DFT results

crystal	symmetry	system	theory	remark	result
trigonal ordered Mg0.125Cd0.375Zn0.5O	P3m1, No. 156	-	MACE-MPA-0+D3(BJ) (machine-learned potential)	-	shear modulus (VRH average) 26.66 GPa; Young's modulus E in the Hill approximation 74.08 GPa; elastic stiffness constant C11 146.8 GPa; elastic stiffness constant C12 92.45 GPa; elastic stiffness constant C13 88.53 GPa; elastic stiffness constant C33 175.7 GPa
monoclinic CuTe2Cl	P21/c, No. 14	two-dimensional structure, 2 layers	PBE+D3(BJ)	-	average nearest-neighbor distance 2.433 Å; thickness t measured between outermost atomic centres 8.188 Å; average interlayer spacing 5.300 Å
beta-Co (0 0 1)	-	6.9 Å film	WC	-	magnetic moment per atom 1.70 μ_B/atom
tetragonal MoCo (1 0 1)	P4/mmm, No. 123	4.3 Å film	r2SCAN meta-GGA	doubtful: it includes the strain energy of another functional's geometry	surface energy 2.75 J/m²
trigonal HfTi2NbN4	P3m1, No. 156	-	GGA-PBE	-	electronic density of states near the Fermi level (within about 0.4 eV) 0.398 states/eV per atom
cubic MnFeNi6	Fm-3m, No. 225	nickel-site palladium (Pd_Ni), 1 in 24	GGA-PBEsol	-	unit cell dimension a 7.035 Å; mean dopant-site bond length (CN = 12) 2.532 Å; ΔV/V (per-atom volumes) 1.481 %
hexagonal In2Bi (11-20)	P-6m2, No. 187	5.4 Å film	GGA-PBE	-	surface energy 0.27 J/m²
C15 ZrV2	Fd-3m	neutral V vacancy, 24-atom cell, V-rich	SevenNet-l3i5 (machine-learned potential)	-	formation enthalpy 1.54 eV
Na2Ag3Cl5	C2/m	(010) surface, 5.9 Å film	HSEsol	-	computed direct band gap 3.430 eV
trigonal Al6As2PSb3	P31m, No. 157	-	GGA-PBE	doubtful: the gap is so narrow that the bands may be inverted	directional harmonic mean hole mass ⟨1/mh*⟩⁻¹ 0.231 m_0
triclinic LaCu2InO4	P-1, No. 2	indium-site tin (Sn_In), 1 in 4	PW91	doubtful: it includes the strain energy of another functional's geometry	substitutional energy 0.88 eV
orthorhombic PtNiSi2 (1 0 0)	Pmn21, No. 31	5.3 Å film	GGA-PBE	-	work function φ 4.67 eV
orthorhombic ordered Cd0.5Zn0.5Se0.5S0.5	I212121, No. 24	sulfur-site arsenic (As_S), 1 in 8	GGA-PBE	-	substitutional energy 1.97 eV
monoclinic ordered W0.5Mo0.5Se0.75Te1.25	Pm, No. 6	tellurium-site bismuth (Bi_Te) (site 3 of 5), 1 in 10	PBE+D3(BJ)	-	substitutional energy 1.05 eV
triclinic ordered Si0.5Ge0.5	P1, No. 1	neutral germanium vacancy (V_Ge) (site 2 of 5), 30-atom cell	r2SCAN meta-GGA	doubtful: a label or description may not fit the structure that was computed	total spin moment per cell 0.167 Bohr magnetons; maximum spin magnetic moment on a single atom 0.053 Bohr magnetons
cubic Na3TlTe3	Pm-3m, No. 221	-	MACE-MPA-0 (machine-learned potential)	-	shear modulus (VRH average) 8.21 GPa; Young's modulus E in the Hill approximation 21.98 GPa; elastic stiffness constant C11 44.83 GPa; elastic stiffness constant C12 11.70 GPa; elastic stiffness constant C44 4.91 GPa; highest phonon frequency at q = 0 for the cell used in the calculation 149.9 cm⁻¹